Calculated properties

compound  symmetry  case  method  remark  activation barrier for hopping [eV]  activation enthalpy of diffusion, ΔH_f + ΔH_m, at stoichiometry and 300 °C [eV]  migration barrier relative to the lowest metastable state along the path [eV]
rhodium silicide (RhSi)  P2_13  native silicon interstitial  DFT (PBEsol)  the same calculation in r2SCAN missed its lab check on diffusion in compounds; its lowest form is Si on Rh's site plus Rh interstitial  0.59  5.80  0.07